We ran DFT (PBE) on Mo3Fe3Sn2 in R-3m and found that its density of states N(E) averaged over approximately EF ± 0.2 eV is 0.700 states/eV per atom, its spin polarization near EF is 9.40 % and its highest spin moment of any atom is 2.386 μ_B.